DFT results

Crystal & System & Method & Remark & Result \\
\hline
Hf(HCl)(NH$_{2}$)Cl$_{3}$ adsorbed on the Hf/N termination of HfN(100) & - & rev-vdW-DF2 & the program warned about an electronic state; some starts fell apart, so it may be short-lived & shortest bond from adsorbate Hf to surface N 2.14 Å; shortest bond from adsorbate Hf to surface Hf 3.17 Å; shortest bond from adsorbate Cl to surface Hf 2.62 Å; shortest bond from adsorbate N to surface Hf 2.27 Å; longest Hf-Cl bond length within the adsorbate 2.90 Å; Cl-H bond length within the adsorbate 1.30 Å \\
adsorbed HfF$_{4}$ on a-Si$_{2}$N$_{2}$O with coverages of 1.7 nm⁻² NH$_{2}$, 3.4 nm⁻² OH and 3.4 nm⁻² NH & undissociated, 0.85 molecules/nm² & r²SCAN+rVV10 & one small patch, and a learned potential made the glass; the surface is metastable, as it has a lower form & shortest bond from adsorbate Hf to surface N 2.41 Å; shortest hydrogen bond (O-H···F, from the surface's H to the acceptor) 1.80 Å; largest change in Hf-F bond length on adsorption 0.096 Å \\
Hf(OMe)4 adsorbed on TiN(111), with a full layer of NH in the places of the next N & undissociated, 1.08 molecules/nm² & vdW-DF2 & an idealized termination & shortest bond from adsorbate Hf to surface N 2.25 Å \\
Hf(OEt)4 adsorbed on amorphous Si3N4 with 4.3 NH2 and 4.3 NH per nm² & undissociated, 0.43 molecules/nm² & r²SCAN+rVV10 & one small patch, and a learned potential made the glass; the surface is metastable, as it has a lower form & shortest bond from adsorbate Hf to surface N 2.25 Å; shortest bond from adsorbate O to surface Si 1.82 Å; shortest hydrogen bond (N-H···O, from the surface's H to the acceptor) 2.12 Å; largest change in Hf-O bond length on adsorption 0.307 Å; largest change in C-O bond length on adsorption 0.034 Å \\